Computed values

| Compound | Space group | Case | Functional | Result |
|---|---|---|---|---|
| HfN | P63/mmc | (10-10) surface, 5.5 Å film | DFT (PBE) | mean NN distance 2.182 Å; separation of the film's two opposite outermost atomic planes 4.017 Å; closest atom–atom distance 2.162 Å |
| TaNb2CN2 | Immm | (001) slab, film thickness 18.7 Å | DFT (PBEsol) | mean NN distance 2.149 Å; separation of the film's two opposite outermost atomic planes 17.03 Å; closest atom–atom distance 2.064 Å |
| alpha-PtO2 | P-3m1 | sheet, 3L | PBE+D3(BJ) | mean NN distance 2.045 Å; vertical distance between the top and bottom atoms 10.31 Å; average interlayer spacing 4.209 Å |
| rock-salt PbSe | Fm-3m | (001) surface, 12.3 Å film | DFT (PBEsol) | mean NN distance 2.864 Å; separation of the film's two opposite outermost atomic planes 9.044 Å; closest atom–atom distance 2.850 Å |
| TiGeO4 | Cmmm | (010) surface, 12.9 Å film | DFT (PBEsol) | mean NN distance 1.863 Å; separation of the film's two opposite outermost atomic planes 12.35 Å; closest atom–atom distance 1.800 Å |
| Ta2O5 | Pmmn | (100) slab, film thickness 5.8 Å | DFT (PBEsol) | mean NN distance 1.905 Å; separation of the film's two opposite outermost atomic planes 5.203 Å; closest atom–atom distance 1.884 Å |
| GaAlBi2 | P3m1 | (11-20) surface, 11.2 Å film | DFT (PBEsol) | mean NN distance 2.724 Å; separation of the film's two opposite outermost atomic planes 9.459 Å; closest atom–atom distance 2.698 Å |
| Hf2CN | Pmmn | (010) surface, 9.1 Å film | DFT (PBEsol) | mean NN distance 2.191 Å; separation of the film's two opposite outermost atomic planes 6.893 Å; closest atom–atom distance 2.091 Å |
| CdAg | P-6m2 | (11-20) slab, film thickness 10.5 Å | DFT (PBEsol) | mean NN distance 2.842 Å; separation of the film's two opposite outermost atomic planes 9.086 Å; closest atom–atom distance 2.810 Å |
| YCu | - | (110) film, ~7 Å thick, outermost Y replaced by Zn | DFT (PBE) | mean NN distance 2.706 Å; vertical distance between the top and bottom atoms 4.402 Å; d_NN between a substituted site and the rest of the film 2.606 Å |
| SnS2 | Fd-3m | (001) slab, film thickness 7.9 Å | DFT (PBE) | mean NN distance 2.541 Å; separation of the film's two opposite outermost atomic planes 5.759 Å; closest atom–atom distance 2.491 Å |
| alpha-SnO | - | sheet, 1L | PBE+D3(BJ) | mean NN distance 2.251 Å; vertical distance between the top and bottom atoms 2.366 Å; lattice parameter a 3.829 Å |
| CoAl | R-3m | (11-20) slab, film thickness 8.0 Å | DFT (PBEsol) | mean NN distance 2.418 Å; separation of the film's two opposite outermost atomic planes 6.903 Å; closest atom–atom distance 2.324 Å |
| TaSSe | P21/m | sheet, 5 layers | PBE+D3(BJ) | mean NN distance 2.503 Å; vertical distance between the top and bottom atoms 28.09 Å; average interlayer spacing 6.177 Å |
| beta-PbF2 | - | (111) slab, film thickness 6.9 Å | DFT (PBE) | mean NN distance 2.449 Å; separation of the film's two opposite outermost atomic planes 4.728 Å; closest atom–atom distance 2.404 Å |
| CeLaTe6 | Amm2 | sheet, 2 layers | PBE+D3(BJ) | mean NN distance 3.164 Å; vertical distance between the top and bottom atoms 21.89 Å; average interlayer spacing 12.70 Å |